DFT results

Within GGA-PBEsol, the (100) surface plane of Mn$_{3}$Al$_{2}$B$_{2}$ (space group Cmmm) (4.3 Å thick layer) is found to have a spin polarisation near the Fermi level of -22.94 %. Within r²SCAN+D3(BJ), Mo substituting for W (site 1 of 3) in TaW3Se7Te (space group P3m1) (8.33% Mo) is found to have a spin polarisation near the Fermi level of -3.50 %. Within r²SCAN+rVV10, Nb substituting for Sr in cubic perovskite SrFeO3 (space group Pm-3m) (1 in 8) (remark: doubtful) is found to have a spin polarisation near the Fermi level of 0.39 %. Co$_{6}$CuAu$_{11}$In$_{12}$ (space group P31m) was studied in HISS (remark: doubtful: the run may have ended in a false, metastable or unconverged electronic or spin state), where its spin polarisation near the Fermi level equals -11.28 %. A palladium substitutional on germanium (next to 3 Co and 6 Ti) in TiCoGe (space group P31m) (on 1 of 9 sublattice sites) was studied in r²SCAN, where its spin polarisation near the Fermi level equals 6.61 %. A (010) film of TiPt2 (about 8 Å thick, with Pd for the outermost Pt) was studied in GGA-PBEsol, where its spin polarisation near the Fermi level equals 10.87 % and its largest spin moment on one atom equals 0.514 μB. Within HSE06+D3(BJ), Ta2WVS8 (space group P-6m2) is found to have a spin polarisation near the Fermi level of -32.09 % and a largest spin moment on one atom of 1.137 μB. Pb substituting for Ga (next to 6 Ga and 6 V) in V3MnGa2C2 (space group P3m1) (25% Pb) was studied in DFT-LDA, where its spin polarisation near the Fermi level equals 7.67 %. Within GGA-PBEsol, the (100) surface of ErRu2Si2 (space group I4/mmm) (6.2 Å film) is found to have a spin polarisation near the Fermi level of -64.02 % and a largest spin moment on one atom of 2.585 μB. A manganese substitutional on cobalt in Fe$_{3}$CoP$_{4}$ (space group Pm) (on 1 of 4 sublattice sites) was studied in r²SCAN (remark: doubtful: the average over energy may be far from the value at the Fermi level itself, and can even change the other way), where its spin polarisation near the Fermi level equals -19.97 %. Within r²SCAN, a nickel substitutional on iron in FePt$_{3}$ (space group P4/mmm) (on 1 of 8 sublattice sites) is found to have a spin polarisation near the Fermi level of 5.52 % and a largest spin moment on one atom of 3.614 μB. Within GGA-PBEsol, a (100)-oriented film of CuNiO$_{2}$ (~7 Å thick, indexed on the ordered crystal's axes, outermost Cu replaced by Ag) (remark: doubtful) is found to have a spin polarisation near the Fermi level of -54.62 %.